An O atom (neighbours Ga at 1.87 Å (which has 4 O), Zn at 2.03 Å (4 O), In at 2.26 Å (6 O), In at 2.61 Å (6 O)) in a-InGaZnO (In:Ga:Zn = 2:2:1) (defect-free, melt-quenched sample 8, broadened by 1 eV, energy scale aligned to the experimental peak of ZnO) was studied in LAK with a full core hole on r2SCAN geometries (remark: such values missed their lab check; a learned potential made the glass), where its onset energy of the oxygen K-edge NEXAFS spectrum at the 0.25 Mb level equals 531.95 eV, its normalized first moment of the O K-edge XAS spectrum over 528–548 eV equals 538.02 eV, its energy of the 1st of 3 peaks in the oxygen K-edge X-ray absorption spectrum equals 533.7 eV, its O K-edge NEXAFS peak energy (2nd peak out of 3) equals 536.7 eV and its oxygen K-edge NEXAFS peak position (3rd peak out of 3) equals 546.0 eV.
Interstitial H in zinc-blende GaSb (F-43m) (charge +1, no free-carrier scattering, 1e20 defects/cm³) was studied in PBEsol (partly with r2SCAN force constants) + T-matrix and Boltzmann transport (remark: the same calculation in r2SCAN missed its lab check on dopants that give free carriers; the defect's scattering is probably a little low; the host's gap nearly or wholly closes in this functional; rough, as an atom is too loosely held to be harmonic), where its κ_L (300 K, massless defect, IFC perturbation only) equals 17.8 W m⁻¹ K⁻¹.
An N atom (bonded to N, and to Ta of the surface) of intact adsorbed N2 on bare cubic TaN(100), distorted (coverage 0.65 per nm²) was studied in PBEsol ΔSCF on r2SCAN+rVV10 geometries (remark: not checked against measurements; the thin slab distorts; the surface is metastable, as it has a lower form; the slab is probably too thin, so it may be 0.4 eV off), where its N 1s XPS BE shift (ref. N bonded to N in N2 gas, adsorbate-free surface WF added) equals -8.27 eV.
Within RPBE//r2SCAN+rVV10, initially bare Si(100), with buckled dimers (p(2×2)), after adsorbing 6.8 S per nm² (1.18 nm² cell) (remark: a rebuilt layer, which a real surface needn't reach; r2SCAN+rVV10 missed its lab check on level shifts) is found to have a change in the vacuum level from the unmodified surface, with potentials aligned deep in the slab of 0.58 eV.
Within r2SCAN+rVV10, the removal of one surface atom as NH3(g) on initially bare AlN(10-10), after adsorbing 9.7 HCl per nm² (0.93 nm² cell) (remark: not checked against measurements; a rebuilt layer, which a real surface needn't reach; an upper bound) is found to have a removal energy at the easiest site found, with any ligands taken from the surface of 4.64 eV.
An ordered monolayer of the alkene C10H20 (Ge-H* + R-CH=CH2 → Ge-CH2CH2R*, R = octyl) on Ge(111), with one H on each top Ge atom (3.61 molecules per nm², 1 per cell) was studied in rev-vdW-DF2, where its number of gauche defects in the tails equals 0 per cell, its ⟨N_bonds⟩ (molecule–surface) equals 1 per molecule and its bond distance between the adsorbate C and the surface Ge equals 2.01 Å.
A chromium-on-silicon substitution in sinoite (Si2N2O) (total spin moment of 1 μB in the +1 charge state and 2 μB in the 0 charge state) was studied in r²SCAN (remark: such energies were too low in their lab check), where its photon energy of vertical emission on electron capture at charge +1, if radiative equals 4.27 eV and its vertical photoionization energy for hole emission from charge state +1 equals 1.36 eV.
Within r2SCAN+rVV10, a shorted capacitor of polar (Pca21) Hf0.5Zr0.5O2 (001) between Ti-ended TiN(111) electrodes (8 cation planes thick, ordered alloy, rock-salt TiN strained to fit the film, single domain, polarization counted from cubic fluorite, with Sn in place of all the outermost cations at its top interface, polarized away from the top interface) (remark: not checked against measurements; an interface reacted; the film became distorted at an interface) is found to have a polarisation perpendicular to the film for its central atomic structure at E = 0, relative to Fm-3m fluorite of 28.5 μC cm⁻², a D at the film center of 23.4 μC cm⁻² and an out-of-plane strain ε_zz in the middle of the film (vs. bulk at the same in-plane lattice constants) of 0.6 %.
Within transition-state theory on ωB97M-V//r2SCAN+rVV10, the reaction O-H* + O-Fe(iPr-amd)* → (O)2Fe* + HiPr-amd (later ligand exchange; following O-H* + Fe(iPr-amd)2 → O-Fe(iPr-amd)* + HiPr-amd; the grafted Fe is bonded to one O of the surface; iPr-amd = N,N'-diisopropylacetamidinato) on amorphous SiO2 with 4.1 OH per nm² (1.45 nm² cell) (remark: r2SCAN+rVV10 missed its lab check on barriers; a lower path may exist; may be largely strain; one patch of a glass that a learned potential made; the products lie above the transition state) is found to have a log10 of the rate constant in s⁻¹ at 100 °C of 11.1, a log10 of the rate constant in s⁻¹ at 200 °C of 11.4, a log10 of the rate constant in s⁻¹ at 300 °C of 11.6 and a log10 of the rate constant in s⁻¹ at 400 °C of 11.8.
A complex of a lanthanum-on-zirconium substitution and an oxygen-site vacancy in monoclinic ZrO2 (charge -1, on the O site with 3 Zr at 2.05 to 2.16 Å, atom: O with 2 Zr at 1.99 to 2.10 Å and 1 La at 2.25 Å, 2.3 Å from the defect) was studied in r2SCAN ΔSCF (remark: such values missed their lab check), where its O 1s binding energy shift with respect to the corresponding site in the pristine bulk equals -0.50 eV, its O 1s core-level shift with respect to the site-averaged pristine bulk value equals -0.73 eV, its initial-state term of ΔE_B(O 1s) (defective minus perfect crystal, same site) equals -0.51 eV and its final-state relaxation contribution to the O 1s BE shift from the perfect-lattice value at the same site equals 0.01 eV.
Interstitial Ru in zinc-blende GaAs (F-43m) (net spin 1 μB at charge +1 and 2 μB at charge 0) was studied in DD-r2SCAN (remark: the carrier changes its orbital on the way; from an extrapolated curve; such barriers missed their lab check, and real ones can be far lower), where its classical barrier for hole capture at charge state 0 (configuration-coordinate diagram) equals 0.17 eV.
Nb on W's site beside C on Se's site in free-standing monolayer 2H-WSe2 was studied in HSE06 (remark: a lower bound, as the guest's own compounds aren't counted; not checked against measurements), where its formation energy when neutral (W-rich, with Nb from bcc Nb and C from graphite) equals 1.47 eV and its formation energy when neutral (Se-rich, with Nb from bcc Nb and C from graphite) equals 0.50 eV.
Within ωB97M-V//ωB97X-D3(BJ), the gas-phase ligand exchange Ti(CH3CH(CH3)O)4 + Si2H6 → TiH(CH3CH(CH3)O)3 + CH3CH(CH3)OSiH2SiH3 (remark: not checked against measurements) is found to have an enthalpy of reaction at 298 K of 65.0 kJ mol⁻¹, a ΔG_r at 1 bar and 100 °C of 52.6 kJ mol⁻¹, a ΔG_r at 1 bar and 200 °C of 49.1 kJ mol⁻¹, a ΔG_r at 1 bar and 300 °C of 45.5 kJ mol⁻¹ and a ΔG_r at 1 bar and 400 °C of 41.9 kJ mol⁻¹.
Within RPBE//rev-vdW-DF2, the reaction Rh(MeCp)(chd)* → Rh(MeCp)* + chd* on Rh(211) precovered with 7.9 O per nm² (1.78 nm² cell, chd: 1,3-cyclohexadiene) (remark: the layer rearranges into a higher form than its reference, and a lower one may exist; an adsorbate's ring lies on the surface, and has nearly left its metal; the barrier may be too high, as the path starts above the reactants' lowest state; the surface itself rearranges; the reactant is unbound in this method, so this means little) is found to have an intrinsic activation energy of the surface step, from the adsorbed reactant of 1.32 eV.
The band of the symmetric N-C stretch of CH3 bonded to N (the lower in wavenumber of 2 such; one mode per cell) at the reacting site after the step SiMe2(NMe2)2 → SiMe2(NMe2)* + NMe2* on m-HfO2(-111) surface without adsorbates (cell covering 1.3 square nanometres) was studied in GGA-PBEsol (remark: such values missed their lab check in r2SCAN+rVV10; the product may have lower forms), where its harmonic frequency ω equals 926 cm-1.
a bilayer of GaSe-type Ga2SSe (Se-Ga-Ga-S from the bottom) on GaSe with its upper layer shifted 7/12 of the cell's long diagonal from AbbA AbbA stacking (sites lettered from the bottom, anions in capitals, strained to a common lattice, AbbA BccB is at 1/3) was studied in r2SCAN+rVV10 (remark: not checked against measurements), where its E_rel (reference: AbbA BccB stacking) equals 7.05 meV per unit cell, its van der Waals gap (distance between facing atomic planes) equals 3.380 Å and its potential step (top vacuum minus bottom vacuum) equals -210.7 mV.